Simulation summary

Q: What does HSE12s give for tetragonal TaRhCu$_{2}$ (I$\bar{4}$m2)?
A: The electronic density of states near the Fermi level (within about 0.4 eV) is 0.469 states/eV per atom.

Task: estimate the HSE06 result for VPd6Cu2 (C2/m).
Answer: electronic density of states near the Fermi level (within about 0.4 eV) 0.501 states/eV per atom

Task: estimate the optPBE-vdW result for monoclinic Ca$_{3}$PdZn$_{8}$ (C2/m).
Answer: electronic density of states near the Fermi level (within about 0.4 eV) 0.445 states/eV per atom

Q: What does r2SCAN+SOC give for trigonal Zr$_{3}$RhGa$_{5}$ (P31m)?
A: The electronic density of states near the Fermi level (within about 0.4 eV) is 0.386 states/eV per atom.

Task: estimate the SCAN result for monoclinic Hf$_{4}$TaNb$_{2}$C$_{7}$ (Cm).
Answer: electronic density of states near the Fermi level (within about 0.4 eV) 0.252 states/eV per atom

Q: What does HSE12s give for a Pb dopant on a Sn site ($\mathrm{Pb_{Sn}}$) in tetragonal Sc$_{6}$AlSn (P4/mmm) (1 in every 4 substituted)?
A: The electronic density of states near the Fermi level (within about 0.4 eV) is 1.268 states/eV per atom.

Q: What does r²SCAN give for a Ni dopant on a Pd site ($\mathrm{Ni_{Pd}}$) in cubic Ba$_{4}$Pd$_{3}$ (I$\bar{4}$3d) (1 in every 12 substituted)?
A: The electronic density of states near the Fermi level (within about 0.4 eV) is 0.571 states/eV per atom.

Task: estimate the r²SCAN result for a neutral Co vacancy ($\mathrm{V_{Co}}$) in tetragonal Sr$_{2}$RhCoSi$_{2}$ (P$\bar{4}$m2) (cell size N$_{atoms}$ = 24).
Answer: electronic density of states near the Fermi level (within about 0.4 eV) 0.595 states/eV per atom

Task: estimate the HSE06 result for a Hf dopant on a Ti site ($\mathrm{Hf_{Ti}}$) (3-fold site) in Ti$_{3}$ZnC$_{2}$ MAX phase (1 in every 24 substituted).
Answer: electronic density of states near the Fermi level (within about 0.4 eV) 0.304 states/eV per atom

Q: What does r²SCAN give for a neutral Rh vacancy ($\mathrm{V_{Rh}}$) (site 1 of 3) in tetragonal La$_{2}$Rh$_{4}$CuSn$_{3}$ (P$\bar{4}$m2) (cell size N$_{atoms}$ = 30)?
A: The electronic density of states near the Fermi level (within about 0.4 eV) is 0.589 states/eV per atom.

Q: What does r²SCAN give for a neutral Y vacancy ($\mathrm{V_{Y}}$) in rhombohedral Sr$_{3}$MgY$_{3}$S$_{8}$ (R$\bar{3}$m) (cell size N$_{atoms}$ = 30)?
A: The electronic density of states near the Fermi level (within about 0.4 eV) is 0.276 states/eV per atom.

Q: What does HISS give for an In dopant on an Al site ($\mathrm{In_{Al}}$) in orthorhombic Ta$_{5}$AlSi$_{2}$ (Fmmm) (1 in every 4 substituted)?
A: The electronic density of states near the Fermi level (within about 0.4 eV) is 0.194 states/eV per atom.

Q: What does LDA give for orthorhombic Ti$_{2}$Co$_{3}$Cu$_{3}$ (Fmmm)?
A: The electronic density of states near the Fermi level (within about 0.4 eV) is 0.534 states/eV per atom.

Task: estimate the r²SCAN result for neutral Cu on the Al site ($\mathrm{Cu_{Al}}$) (site 1 of 4) in trigonal WMoCuAl$_{9}$ (P312) (cell size N$_{atoms}$ = 36).
Answer: electronic density of states near the Fermi level (within about 0.4 eV) 0.472 states/eV per atom

Q: What does r²SCAN give for a neutral Hf vacancy ($\mathrm{V_{Hf}}$) in tetragonal Hf$_{2}$NbAl (P4/mmm) (cell size N$_{atoms}$ = 32)?
A: The electronic density of states near the Fermi level (within about 0.4 eV) is 0.946 states/eV per atom.

Q: What does HSE06 give for neutral Ti on the Hf site ($\mathrm{Ti_{Hf}}$) in tetragonal HfTiInAl (P4mm) (cell size N$_{atoms}$ = 32)?
A: The electronic density of states near the Fermi level (within about 0.4 eV) is 0.542 states/eV per atom.

Task: estimate the GFN1-xTB (tight binding) result for an As dopant on a S site ($\mathrm{As_{S}}$) (site 4 of 4) in orthorhombic TaW$_{3}$S$_{8}$ (Imm2) (1 in every 16 substituted).
Answer: electronic density of states near the Fermi level (within about 0.4 eV) 0.318 states/eV per atom

Task: estimate the HSE06 result for a Pd dopant on a Pt site ($\mathrm{Pd_{Pt}}$) (9-fold site) in monoclinic BaPt$_{3}$As (C2/c) (1 in every 18 substituted).
Answer: electronic density of states near the Fermi level (within about 0.4 eV) 0.318 states/eV per atom

Q: What does r2SCAN+SOC give for a neutral La vacancy in La2PdAgGe2 (P-6m2) (24-atom cell)?
A: The electronic density of states near the Fermi level (within about 0.4 eV) is 0.738 states/eV per atom.

Q: What does HSE06 give for Zn substituting for In (site 5 of 5) in In5AlN4P2 (P3m1) (5% Zn)?
A: The electronic density of states near the Fermi level (within about 0.4 eV) is 0.071 states/eV per atom.

Task: estimate the r²SCAN result for neutral Rh on the Mg site ($\mathrm{Rh_{Mg}}$) (next to 3 Rh) in hexagonal Ba$_{4}$Mg$_{2}$RhCu (P$\bar{6}$m2) (cell size N$_{atoms}$ = 32).
Answer: electronic density of states near the Fermi level (within about 0.4 eV) 0.844 states/eV per atom

Task: estimate the r²SCAN result for monoclinic SnGe$_{8}$C (Cm).
Answer: electronic density of states near the Fermi level (within about 0.4 eV) 0.077 states/eV per atom, arithmetic mean of the Voigt and Reuss shear moduli 54.49 GPa, modulus of elasticity (Hill average) 131.9 GPa, Poisson's ratio ν$_{H}$ in the Hill approximation 0.210, estimated Vickers hardness (empirical correlation) 8.228 GPa and polycrystalline longitudinal sound velocity 5.184 km/s

Q: What does r2SCAN+SOC give for a neutral La-on-Pd antisite in La3Pd (Cmcm) (24-atom cell)?
A: The electronic density of states near the Fermi level (within about 0.4 eV) is 1.225 states/eV per atom.

Task: estimate the HSEsol result for a neutral Mo vacancy in TiMoPd6 (Pmm2) (32-atom cell).
Answer: electronic density of states near the Fermi level (within about 0.4 eV) 0.455 states/eV per atom

Q: What does LDA give for neutral Nb on the Hg site ($\mathrm{Nb_{Hg}}$) in trigonal Hg$_{2}$NbF$_{6}$ (P$\bar{3}$1m) (cell size N$_{atoms}$ = 27)?
A: The electronic density of states near the Fermi level (within about 0.4 eV) is 0.336 states/eV per atom.

Q: What does TASK give for neutral interstitial Al ($\mathrm{Al_{i}}$) in hexagonal URuAl (P$\bar{6}$2m) (cell size N$_{atoms}$ = 27)?
A: The electronic density of states near the Fermi level (within about 0.4 eV) is 1.065 states/eV per atom, the spin polarisation of the electronic states near the Fermi level is 43.75 %, the total spin magnetic moment of the cell is 17.13 μ_B and the largest single-site spin moment (m$_{max}$) is 2.356 μ_B.

Q: What does HSE06 give for Nb substituting for Co in delafossite PdCoO2 (R-3m) (1 in 7) (remark: doubtful: the average over energy may be far from the value at the Fermi level itself, and can even change the other way)?
A: The electronic density of states near the Fermi level (within about 0.4 eV) is 0.254 states/eV per atom.

Task: estimate the GAM result for WAlO4 (Cmmm).
Answer: electronic density of states near the Fermi level (within about 0.4 eV) 0.211 states/eV per atom

Q: What does rev-vdW-DF2 give for a Ta dopant on a Ti site ($\mathrm{Ta_{Ti}}$) in orthorhombic Ti$_{2}$Rh$_{5}$Si (Pbam) (12.5% Ta doping)?
A: The electronic density of states near the Fermi level (within about 0.4 eV) is 0.387 states/eV per atom.

Task: estimate the AM05 result for cubic CaIn$_{5}$O$_{8}$ (F$\bar{4}$3m).
Answer: electronic density of states near the Fermi level (within about 0.4 eV) 0.102 states/eV per atom

Q: What does PBEsol give for monoclinic Ni$_{10}$HgAu (C2/m)?
A: The electronic density of states near the Fermi level (within about 0.4 eV) is 1.499 states/eV per atom, the spin polarisation of the electronic states near the Fermi level is -56.51 %, the arithmetic mean of the Voigt and Reuss shear moduli is 79.11 GPa, the modulus of elasticity (Hill average) is 210.4 GPa, the Γ-point frequency of the computational cell's topmost phonon branch is 281.8 cm^-1 and the largest single-site spin moment (m$_{max}$) is 0.571 μ_B.

Q: What does r²SCAN give for Bi substituting for Nb in NbS (P-3m1) (1 in 18)?
A: The electronic density of states near the Fermi level (within about 0.4 eV) is 0.583 states/eV per atom.